{"formula": "beta-gallium sesquioxide", "sg": "No. 12", "case": "complex formed by beryllium incorporated on the gallium sublattice and lithium incorporated on the gallium sublattice, charge -2, spin 1/2, on the Ga site with 4 O at a mean 1.84 Å and the Ga site with 6 O at a mean 2.00 Å, about C1 symmetry, nucleus: Li with 6 O at 1.97 to 2.29 Å, part of the defect, 2.26 Å from the atom with the most spin", "xc": "HSE06", "⁷Li isotropic hyperfine coupling constant [MHz]": -1.18, "⁷Li dipolar hyperfine coupling T (A∥ = a_iso + 2T) [MHz]": 1.96, "⁷Li quadrupole coupling constant (QCC) [MHz]": -0.10, "spin density integrated over the atom's Voronoi cell [electrons]": -0.003}